First-principles data

crystal; symmetry; theory; result
rhombohedral BaPb2As2; R-3m; r2SCAN+rVV10; "density 7.36 g/cc; E_compound − E_competing phases -93 meV atom⁻¹; cohesive energy 3.61 eV atom⁻¹; density of states at the Fermi level 0.00 per eV per atom"
orthorhombic Hf2ZrTiH4; Cmmm; r2SCAN meta-GGA; ΔH_f -0.43 eV atom⁻¹
NH3F; R-3m; rev-vdW-DF2; cell volume per atom 8.2 Å3/atom
tetragonal TiNF (titanium nitride fluoride); I4_1md; HSE06 hybrid DFT; calculated smallest direct gap 3.32 eV